{"formula": "YGe2Si6O", "sg": "R-3m", "xc": "DFT-r2SCAN", "formation energy per atom [eV atom⁻¹]": -0.71}
{"formula": "K2AuAsS4", "sg": "P2_1/m", "xc": "r2SCAN+rVV10", "density [g cm⁻³]": 3.79, "energy relative to competing phases [meV atom⁻¹]": -7, "cohesive energy Ec [eV atom⁻¹]": 3.38}
{"formula": "InMoTe3", "sg": "Pm", "xc": "r2SCAN+rVV10", "calculated energy band gap [eV]": 0.76}
{"formula": "BaAcScZrO6", "sg": "C2/m", "xc": "DFT-HSE06", "bandgap calculated with the HSE06 hybrid functional [eV]": 5.07}
{"formula": "LiZr3Co3SnBi2", "sg": "P3m1", "case": "temperature: 900, bands: hse06, carriers: holes, doping: 19", "xc": "phonons at Γ and the response to a field (r2SCAN+rVV10)", "static relative permittivity supplied to AMSET": 30.0, "effective polar optical phonon energy ħω_po [meV]": 33}
{"formula": "Sn2SiS4 (1 0 -1) surface", "sg": "P2_1", "xc": "r2SCAN+rVV10", "specific surface energy [J/m²]": 0.19}
{"formula": "Ti3Te", "sg": "Pm-3n", "xc": "r2SCAN+rVV10", "remark": "the magnetic order is undecided", "net spin moment [μB per atom]": 0.34}
{"formula": "NaLiYScSeS3", "sg": "R3m", "case": "gap: HSE06, wavelength: 214, period: 100, width: 30, height: 150", "xc": "Meep, on r2SCAN with the gap of HSE06", "wire-grid polarization extinction ratio (PER) at 214 nm [dB]": 40.6, "WGP transmittance T at λ = 214 nm [%]": 34}
{"formula": "AgScP2S6", "sg": "P-31c", "xc": "r2SCAN+rVV10", "net spin moment [μB per atom]": 0.00}
{"formula": "LaPtSb", "sg": "F-43m", "case": "temperature: 900, bands: hse06, carriers: holes, doping: 19", "xc": "AMSET without the carriers' screening of phonons (r2SCAN's bands fitted to HSE06's, with spin-orbit coupling)", "thermoelectric power from AMSET for 10¹⁹ holes/cm³ at 900 K [uV/K]": 329, "p-type PF_max (AMSET, 900 K) [μW/(cm K²)]": 98.7, "maximum p-type power factor along the best axis at 900 K from AMSET [μW/(cm K²)]": 98.7, "AMSET p-type PF_best/PF_worst at 900 K and the optimal doping for the best axis": 1.0, "p-type zT_max at 900 K for an assumed κ_lat": 2.81}
{"formula": "half-Heusler magnesium silver antimonide", "xc": "Meep, on r2SCAN", "wire-grid polarisation extinction ratio for 365 nm light [dB]": 39.3, "WGP transmittance at 365 nm [%]": 67}
{"formula": "DyCuO3", "sg": "Pnma", "xc": "r2SCAN+U", "remark": "4f moments left out", "net spin moment [μB per atom]": 0.00}